## (11-20) trigonal CrFeSeTe surface (space group P3m1), 7.7 Å thick film
PBEsol results
nearest-neighbor distance averaged over all atoms: 2.433 angstrom
slab thickness between the outermost nuclei: 6.882 angstrom
shortest interatomic distance: 2.337 angstrom

## Sc2SeTe2 (space group R-3m), sheet, 3 layers
PBE+D3(BJ) results
nearest-neighbor distance averaged over all atoms: 2.818 angstrom
thickness between the outermost atoms: 26.13 angstrom
average interlayer spacing: 9.720 angstrom

## (110) B2 TiRu surface, 6.5 Å thick film
PBEsol results
nearest-neighbor distance averaged over all atoms: 2.594 angstrom
slab thickness between the outermost nuclei: 4.303 angstrom
shortest interatomic distance: 2.551 angstrom

## RuPtGeSi (space group P21), (001) surface, 4.9 Å film
r2SCAN results
nearest-neighbor distance averaged over all atoms: 2.381 angstrom
slab thickness between the outermost nuclei: 4.054 angstrom
shortest interatomic distance: 2.297 angstrom